Calculated properties

* ordered InTe0.25Se0.375S0.375 (Cm): r2SCAN+D3(BJ) energy of formation -0.62 eV/atom
* In3N2As (Cm), neutral missing As atom (v_{As}) (site 1 of 2), calculated in a cell of 36 atoms: r2SCAN density of states within about 0.4 eV of the Fermi level 0.105 states/eV per atom
* Bi3Se4 (R-3m): BEEF-vdW density of states within about 0.4 eV of the Fermi level 0.372 states/eV per atom
* NbNi2 (I4/mmm), neutral missing Nb atom (v_{Nb}), calculated in a cell of 27 atoms: PBEsol density of states within about 0.4 eV of the Fermi level 0.877 states/eV per atom